With G₀W₀@r²SCAN, with spin-orbit coupling where it matters, at 300 K, we obtain for K2TaSbO6 [P4/mmm, tetragonal] a m*_DOS (electrons, G0W0) of 0.27 m₀.

With G₀W₀@r²SCAN, with spin-orbit coupling where it matters, at 300 K, we obtain for TlScZr2Se6 [R-3] (start: r²SCAN, carriers: electrons) a m*_DOS (electrons, G0W0) of 1.67 m₀.

Calculations on ZnPdO3 [R3c, rhombohedral] (start: r²SCAN, carriers: electrons) with G₀W₀@r²SCAN, with spin-orbit coupling where it matters, at 300 K yield a m*_DOS (electrons, G0W0) of 2.96 m₀.

Calculations on TlYTe4 [P4/mcc, tetragonal] with G₀W₀@r²SCAN, with spin-orbit coupling where it matters, at 300 K yield a m*_DOS (electrons, G0W0) of 1.89 m₀.

With G₀W₀@r²SCAN, with spin-orbit coupling where it matters, at 300 K, we obtain for PdSiSe3 [C2/m, monoclinic] a m*_DOS (electrons, G0W0) of 0.86 m₀.

With G₀W₀@r²SCAN, with spin-orbit coupling where it matters, at 300 K, we obtain for V2O5 [Pmmn, orthorhombic] a m*_DOS (electrons, G0W0) of 5.78 m₀.

Calculations on 2H-LiNbSe2 with G₀W₀@r²SCAN, with spin-orbit coupling where it matters, at 300 K yield a m*_DOS (electrons, G0W0) of 1.87 m₀.

Calculations on InSbS3 [Pnma, orthorhombic] (start: r²SCAN, carriers: electrons) with G₀W₀@r²SCAN, with spin-orbit coupling where it matters, at 300 K yield a m*_DOS (electrons, G0W0) of 0.91 m₀.

Calculations on CdGeS [Pmn21, orthorhombic] (start: r²SCAN, carriers: electrons) with G₀W₀@r²SCAN, with spin-orbit coupling where it matters, at 300 K yield a m*_DOS (electrons, G0W0) of 0.11 m₀.

With G₀W₀@r²SCAN, with spin-orbit coupling where it matters, at 300 K, we obtain for K8Bi3Ta5O24 [Pm-3m, cubic] (start: r²SCAN, carriers: electrons) a m*_DOS (electrons, G0W0) of 0.44 m₀.

Calculations on ZnIn3As3Te [R3m] (start: r²SCAN, carriers: electrons) with G₀W₀@r²SCAN, with spin-orbit coupling where it matters, at 300 K yield a m*_DOS (electrons, G0W0) of 0.05 m₀.

With G₀W₀@r²SCAN, with spin-orbit coupling where it matters, at 300 K, we obtain for KNbSe2 [P63/mmc, hexagonal] a m*_DOS (electrons, G0W0) of 4.14 m₀.

Calculations on NaSc2PS2 [R-3m, rhombohedral] with G₀W₀@r²SCAN, with spin-orbit coupling where it matters, at 300 K yield a m*_DOS (electrons, G0W0) of 1.83 m₀.

With G₀W₀@r²SCAN, with spin-orbit coupling where it matters, at 300 K, we obtain for Nb2Se9 [P-1] a m*_DOS (electrons, G0W0) of 2.62 m₀.

With G₀W₀@r²SCAN, with spin-orbit coupling where it matters, at 300 K, we obtain for K2Pd3Te4 [Fddd] (start: r²SCAN, carriers: electrons) a m*_DOS (electrons, G0W0) of 1.40 m₀.

Calculations on PtZr2Se6 [P-31m, trigonal] (start: r²SCAN, carriers: electrons) with G₀W₀@r²SCAN, with spin-orbit coupling where it matters, at 300 K yield a m*_DOS (electrons, G0W0) of 2.37 m₀.

With G₀W₀@r²SCAN, with spin-orbit coupling where it matters, at 300 K, we obtain for KTaO3 [Pm-3m] a m*_DOS (electrons, G0W0) of 0.76 m₀.

Calculations on HfZr2Se6 [P-31m] (start: r²SCAN, carriers: electrons) with G₀W₀@r²SCAN, with spin-orbit coupling where it matters, at 300 K yield a m*_DOS (electrons, G0W0) of 1.83 m₀.

With G₀W₀@r²SCAN, with spin-orbit coupling where it matters, at 300 K, we obtain for MgPtS3 [R-3] a m*_DOS (electrons, G0W0) of 3.45 m₀.

Calculations on PdPt3Si4S4 [R3, rhombohedral] (start: r²SCAN, carriers: electrons) with G₀W₀@r²SCAN, with spin-orbit coupling where it matters, at 300 K yield a m*_DOS (electrons, G0W0) of 4.14 m₀.